We ran r²SCAN on NbMo$_5$PtAl (#25) and found that its calculated E$_{gap}$ is 0.00 eV.

When Mg$_2$Zn$_4$SeTe$_5$ (#156) (with the lattice vectors of Cd$_2$Zn$_4$SeTe$_5$) is calculated with HSE, the calculated E$_{gap}$ is 1.66 eV.